When tetragonal Ir$_{8}$Si (I4/mmm) is calculated with HSEsol, the volume is 13.6 Å³ per atom.